Simulation summary

Formula  Case  Method  Remark  Result
hydroxylated ZrO2(-111) in the monoclinic phase, with 4.5 bridging OH/nm²  reaction O-[C3H9Si]* + Zr(NMe2)4 → O-Zr(NMe2)3* + [C3H9Si]NMe2 (Zr(NMe2)4 = tetrakis(dimethylamido)zirconium) at a full inhibitor layer of (dimethylamino)trimethylsilane (bound by SiMe3(NMe2) + H* → SiC3H9* + C2H7N; 3.0 per nm²), less one molecule per cell,, in-plane cell area 1.33 nm²  HSE06-D3(BJ)//r2SCAN+rVV10  not checked against measurements  ΔE, separated reactants → adsorbed products -0.27 eV; ΔE, separated reactants → separated products -0.49 eV
AlH(CH3)2(ad) → Al(CH3)2(ad) + H(ad) on Al/Ni-terminated NiAl(110) precovered with CO at 8.5 × 10¹⁴ cm⁻²  slab cell with a surface area of 0.94 nm²  RPBE//rev-vdW-DF2  this method puts whole depositions too far uphill; the products may have a lower form, or attract  reaction energy at infinite separation of the adsorbed species -0.51 eV
SiHCH2CHCH2(ads) → CH2CHCH2(ads) + SiH(ads) on mixed-terminated (Co/Si) CoSi(100)  -  RPBE//rev-vdW-DF2  not checked against measurements  reaction energy at infinite separation of the adsorbed species 0.32 eV
dissociation of H from adsorbed SiH3OC(CH3)(CHC(CH3)(O)), leaving SiH2OC(CH3)(CHC(CH3)(O))* with H* also adsorbed, at Cu(111)  -  optB88-vdW//rev-vdW-DF2  not checked against measurements; a lower, chelated state may have been missed  reaction energy at infinite separation of the adsorbed species -0.58 eV
BH3* → BH2* + H* on Mo(110) already carrying 8.9 × 10¹⁴ Cl adatoms/cm²  slab cell with a surface area of 1.12 nm²  r2SCAN+rVV10//rev-vdW-DF2  not checked against measurements; the layer rearranges into a higher form than its reference, and a lower one may exist  reaction energy at infinite separation of the adsorbed species -0.30 eV
hexagonal MoSi2(10-11) surface reaction Si2H6(ad) + Cl(ad) → SiH3SiH2(ad) + HCl(ad) (Si termination)  -  r2SCAN+rVV10//rev-vdW-DF2  not checked against measurements; a bond is so stretched that an adsorbate may be little more than its pieces  reaction energy at infinite separation of the adsorbed species 0.32 eV
clean Ru(0001) surface  reaction RuCpEt(CO)2 → C9H9O2Ru* + H* (by C-H scission; RuCpEt(CO)2 = dicarbonyl(cyclopentadienyl)(ethyl)ruthenium) at a full inhibitor layer of bis(dimethylamino)dimethylsilane (bound by SiMe2(NMe2)2 → SiC6H17N2* + ½ H2; 1.9 per nm²), in-plane cell area 1.57 nm²  rev-vdW-DF2//r2SCAN+rVV10  not checked against measurements; the inhibitors move aside, over an unknown barrier  ΔE, separated reactants → adsorbed products -0.05 eV
a-SiO2 (4.1 OH/nm²)  reaction O-H* + SnCl4 → O-SnCl3* + HCl, in-plane cell area 1.45 nm²  rev-vdW-DF2//r2SCAN+rVV10  not checked against measurements; one patch of a glass that a learned potential made; the slab has a lower form  ΔE, separated reactants → adsorbed products 0.04 eV; ΔE, separated reactants → separated products 0.33 eV; desorption energy E_des of the gas-phase product 0.28 eV
elementary step Co(CH2CHCH2)* → Co* + CH2CHCH2* on the Si-terminated CoSi2(111) slab  -  r2SCAN+rVV10//rev-vdW-DF2  this method puts whole depositions too far uphill  reaction energy at infinite separation of the adsorbed species 0.17 eV
Ta(NH3)F5* → Ta(NH3)F4* + F* on the N-terminated ε-TaN(10-11) surface  -  optB88-vdW//rev-vdW-DF2  this method puts whole depositions too far uphill  reaction energy at infinite separation of the adsorbed species -0.98 eV
elementary step CH3C(CH2)CH3* + * → CH3C(CH2)CH2* + H* on Mo3Si(110) with Si termination  -  optB88-vdW//rev-vdW-DF2  not checked against measurements  reaction energy at infinite separation of the adsorbed species 0.09 eV
NH2/NH-terminated amorphous Si3N4 (4.3 NH2/nm², 4.3 NH/nm²)  reaction [C5H7O2]* + Mo(cht)(CO)3 → [C5H7O2]Mo(cht)(CO)2* + CO (Mo(cht)(CO)3 = tricarbonyl(cycloheptatriene)molybdenum) at a full inhibitor layer of acetylacetone (enol) (bound by Hacac + NH2* → C5H7O2* + NH3; 3.4 per nm²), less one molecule per cell,, in-plane cell area 1.16 nm²  ωB97M-V//r2SCAN+rVV10  not checked against measurements; its edge-sharing tetrahedra may be unusually reactive; one patch of a glass that a learned potential made; the slab has a lower form  ΔE, separated reactants → adsorbed products 0.18 eV; ΔE, separated reactants → separated products 0.35 eV
reaction Rh(CH2CHCHCH2)(Cp)* + O* → Rh(CH2CHCHCH2)* + cyclo[CH(O)CHCHCHCH]* on Rh(111)  -  r2SCAN+rVV10//rev-vdW-DF2  this method puts whole depositions too far uphill; the slab's lower magnetic state isn't used  reaction energy at infinite separation of the adsorbed species 0.41 eV
clean W(110) surface  reaction Ta(NtBu)(NMe2)3 → C10H26N4Ta* + H* (by C-H scission; Ta(NtBu)(NMe2)3 = (tert-butylimido)tris(dimethylamido)tantalum), in-plane cell area 1.13 nm²  optB88-vdW//r2SCAN+rVV10  not checked against measurements  reaction energy from the separated reactants to the adsorbed products, with the surface annealed -4.92 eV
reaction Al(iPr-amd)(C2H5)* → Al(C2H5)* + iPr-amd* on Al-terminated θ-CuAl2(001)  iPr-amd: N,N'-diisopropylacetamidinate  RPBE//rev-vdW-DF2  this method puts whole depositions too far uphill  reaction energy at infinite separation of the adsorbed species -0.44 eV
GaAs(110) surface without adsorbates  reaction Zn (adatom) + Ga (top layer) → Zn (top layer) + Ga (adatom) (an adatom's exchange into the top layer), in-plane supercell area 1.35 nm²  RPBE//r2SCAN+rVV10  not checked against measurements  energy change of the reaction 0.15 eV